Computed values

According to DFT (r2SCAN), chalcopyrite magnesium germanium arsenide (at a pressure of 2 GPa) has a calculated Eg^dir of 1.407 eV.